Calculations on gallium vacancy in the vicinity of the interface between a pseudomorphic Al₀.₅Ga₀.₅N layer and GaN(0001) (interface 1: Ga-polar GaN(0001) against Al₀.₅Ga₀.₅N, site 1.0 Å into GaN with 4 N neighbours) with HISS (remark: one site in one model; the same calculation in HSE06 missed its lab check) yield a defect transition level (0/-1) above E_V of GaN of 1.78 eV, a defect transition level (-1/-2) above E_V of GaN of 2.28 eV and a defect transition level (-2/-3) above E_V of GaN of 2.71 eV.